PBEsol predicts that CoPt$_3$ [C2/m] (spins 120° spiral) has a density of states N(E) averaged over approximately E$_F$ ± 0.4 eV of 1.342 states/eV per atom, a highest spin moment of any atom of 1.935 Bohr magnetons and an energy referenced to the solution from a parallel initial spin alignment of 64.99 meV per Co atom. When CoPt3 (Cu3Au type, Pm-3m) is measured, the ordered moment is 1.64 μB (for Co, atomically ordered).
PBEsol gives GaAlPAs [Pmm2] (+2.25% biaxial strain in the (100) plane, other dimensions held) (remark: without LO-TO splitting) an ω$_{max}$(Γ) of 390 cm⁻¹.
r²SCAN predicts that Ba2Sc2P2O [I4/mmm] has a density of states N(E) averaged over approximately E$_F$ ± 0.2 eV of 0.559 states/eV per atom.
MS-B86bl predicts that Ag7Al [P-1] (remark: doubtful: it includes the strain energy of another functional's geometry) has a formation energy of -0.06 eV per atom.
PET-OMat-S (machine-learned potential) predicts that CdS$_2$O$_7$ [P$\bar{1}$] has a volume per atom of 16.4 A^3/atom.
rSCAN predicts that AuIn [P4/mmm] has a density of states N(E) averaged over approximately E$_F$ ± 0.2 eV of 0.368 states/eV per atom and a Fermi-surface average of v$_F$ of 11.83 10⁵ m/s.
PET-OMat-S (machine-learned potential) predicts that FePdP [P4/nmm] has a formation energy of -0.55 eV per atom.
PBEsol predicts that MnCo3Fe2Ni2 [P-4m2] (remark: not the ground state; doubtful) has a net magnetic moment μ of 1.37 μB per atom.
mBEEF predicts that Ir$_4$As$_4$Te$_3$Se [R3] (remark: doubtful: it includes the strain energy of another functional's geometry) has a formation energy of -0.50 eV per atom.
PET-OMat-S (machine-learned potential) predicts that Cr$_3$Rh$_4$ [I4/mmm] (+1.5% biaxial strain in the (001) plane) has a volume per atom of 13.3 A^3/atom.
r²SCAN gives NaNi$_2$BiF$_8$ [I422] a net magnetic moment μ of 0.33 μB per atom.
rVV10 gives C7H7IO4 [P-1] a Hill shear modulus of 4.35 GPa, an aggregate Young's modulus Y (VRH) of 11.79 GPa and a Poisson's ratio (Voigt–Reuss–Hill average) of 0.356.